Formula, Case, Functional, Remark, Result
adsorbate-free W (110) facet, "surface W atom (bonded to H and 10 W, and to C of the adsorbate; level with the adsorbate-free surface's top heavy atom; one of 4 alike) beside the adsorbed product of the step AlMe2* → AlMe* + Me* (earlier: AlMe3 monomer dissociates at its bond to Me), adsorbed at an areal density of 0.88/nm²", PBEsol ΔSCF on r²SCAN+rVV10 geometries, "its lab check passed, but had no case like this; the product may have lower forms", "W 4f7/2 core-level binding energy (CLBE, Fermi-level reference, aligned to one measured peak) 31.26 eV; W 4f7/2 BE shift from the substrate signal -0.13 eV"
adsorbate-free Ge(100) with buckled Ge-Ge dimers in a p(2×2) arrangement, "W atom (bonded to 6 F, and to Ge of the surface) of intact adsorbed WF6, adsorbed at an areal density of 0.78/nm²", PBEsol ΔSCF on r²SCAN+rVV10 geometries, "its lab check passed, but had no case like this; partly dissociated, with a bond stretched by over 18%; its calibration, in a metal, may not carry over; less sure, as electrons probably drifted into a level that the hole pulls down; less sure for a transition metal in a compound", "W 4f7/2 binding energy (referenced to the vacuum level of the adsorbate-free surface, calibrated to one measured line) 40.24 eV"